{"compound": "amorphous In-Ga oxide (In:Ga = 1:5)", "system": "Ga atom (neighbours O at 1.86, 1.86 and 1.87 Å; H at 1.53 Å; nearest metal Ga at 2.94 Å; 1.53 Å from the defect) at an O vacancy holding one H (charge -1; as H on metal; the missing O was bonded to 3 Ga; nearest metals Ga at 1.8 Å, Ga at 1.8 Å, Ga at 2.0 Å, Ga at 3.3 Å and Ga at 3.6 Å)", "method": "r²SCAN", "remark": "not checked against measurements; a learned potential made the glass; metals trap two of the electrons, and in HSE06 such forms are almost never as stable as charge +1; without the cell's charged background, about 0.2 eV higher per unit of positive charge; with the core hole its sign may differ", "initial-state Ga 1s binding-energy shift (relative to its element's mean in the defect-free film) [eV]": -0.34, "initial-state Ga 1s binding-energy shift (relative to the same atom without the defect) [eV]": -0.24}